First-principles data

We ran HSE06 on GaCu7 (Fm-3m, #225) and found that its calculated VBM–CBM gap is 0.00 eV.
When GaAlBaPo4 (I222, #23) is calculated with PBEsol (remark: doubtful: the gap is so narrow that the bands may be crossed or inverted), the calculated VBM–CBM gap is 0.08 eV.
When ordered In0.75Ga0.25P0.75As0.25 (Cm, #8) ((001) in-plane biaxial strain of -2.4%) is calculated with HSE06, the calculated VBM–CBM gap is 1.17 eV.
We ran WC on LaBa (P-3m1, #164) (fixed BaSr cell) and found that its calculated VBM–CBM gap is 0.00 eV.
When TiNBr (R-3m, #166) ([11-20] axis strained uniaxially by -1%) is calculated with HSE06+D3(BJ), the calculated VBM–CBM gap is 1.35 eV.
We ran TPSS on SnInTe3 (P-31m, #162) and found that its calculated VBM–CBM gap is 0.24 eV.
Experimentally, unstrained MgB2 (P6/mmm) has a band gap of 0 eV (a metal, no gap). When hexagonal MgB2 (under uniaxial strain of +3% in the [11-20] direction, other dimensions fixed) is calculated with LDA, the calculated VBM–CBM gap is 0.00 eV.
When ordered BaRhSi1.5Ge1.5 (C2, #5) ([001] axis strained uniaxially by -0.75%) is calculated with r2SCAN, the calculated VBM–CBM gap is 0.00 eV.